crystal  symmetry  lab value  method  CBM effective mass [m0]
ordered Ga0.5Al0.5N  Pmm2  -  r2SCAN  0.26
Tl2Zn3SeS4  R3m  -  r2SCAN+rVV10  0.78
GaSiS  R-3m  -  r2SCAN+D4  0.23
Sr2HfSnO6  P21/m  -  r2SCAN  0.42
KYO2  P63/mmc  -  r2SCAN  0.78
stannite Cu2MnSnS4  I-42m  -  r2SCAN+rVV10  0.25
Sn2TeI2  R-3m  -  r2SCAN  0.30
α-GeSe  -  -  r2SCAN  0.23
scheelite-type HfGeO4  -  -  r2SCAN  0.89
Sr3PbS4  I4/mmm  -  r2SCAN  0.29
GaTeCl  Pnnm  -  r2SCAN  0.47
Pb2ZrTiO6  I4mm  -  r2SCAN  1.01
CaGeI4  Pmma  -  r2SCAN  0.21
Mg2SbI  R-3m  -  r2SCAN+rVV10  0.24
CuGaI4  Pban  -  r2SCAN  0.38
BaMg2Bi2  P-3m1  -  r2SCAN+rVV10  0.34
Tl2BaBr4  Pmmn  -  r2SCAN+rVV10  0.49
PbSb2Se2S2  R-3m  -  r2SCAN+rVV10  0.18
Mo2AsTeSe3  P-3m1  -  r2SCAN+D4  0.88
La3GeI5  P21/m  -  r2SCAN  0.41
Ga3AlS4  P21/m  -  r2SCAN  0.62
Ca3SnSe4  Pm-3m  -  r2SCAN+rVV10  0.19
ordered Mg0.5Zn0.5As2  F222  -  r2SCAN+rVV10  0.21
TlI-type SnS  -  SnS (Pnma): electron mass = 0.45 m_e (density-of-states, approximate)  r2SCAN  0.21